DFT results

According to r2SCAN molecular dynamics, the recoil ejection of O from the surface of fluorinated In2O3(111) (bixbyite) with 3.4 μ-F per nm² (PKA: O, 3 O-In bonds to the surface, depth 0.63 Å below the highest atom, recoil energy 7.707 eV at polar angle 25° from the outward normal, random unblocked azimuth, 1.78 nm² cell, 0 K, single MD trajectory) has a kinetic energy of the O along the normal (at 6.69 fs) of 5.49 eV, a kinetic energy of the O along the normal (at 13.16 fs) of 3.83 eV, a kinetic energy of the O along the normal (at 21.05 fs) of 2.24 eV, a kinetic energy of the O along the normal (at 32.16 fs) of 1.30 eV, a kinetic energy of the O along the normal (at 47.5 fs) of 0.64 eV and a kinetic energy of the O along the normal (at 67.94 fs) of 0.35 eV.